Calculated properties

With evGW0@PBEsol, we obtain for Al2B3N5 in R3m, #160 a theoretical VBM–CBM gap of 4.16 eV.